DFT results

formula, symmetry, case, functional, volume [A^3/atom]
Ta₃Si₅C₈, P3m1, -, DFT (r2SCAN), 11.8
TaBiPb₂O₆, C2/m, -1% equibiaxial strain in (100), MACE-MPA-0 (machine-learned potential), 15.3